B2 RuAl in Pm-3m (+1.2% uniaxial strain along [110]) was studied in DFT (PBE), where its density of states within about 0.2 eV of the Fermi level equals 0.810 states/eV per atom, its mean Fermi velocity equals 5.439 10⁵ m/s, its energy relative to the unstrained cell equals 1.735 meV/atom and its uniaxial stress, positive in tension equals 3.354 GPa.